{"compound": "W2As3 (tungsten arsenide)", "space_group": "P21/m, monoclinic", "method": "r2SCAN", "ε1 at 633 nm": 10, "imaginary part of the dielectric function at 633 nm": 17}
{"compound": "intermetallic In12Ga3Sn", "space_group": "Pmmm, orthorhombic", "method": "r2SCAN", "calculated band gap [eV]": 0.00}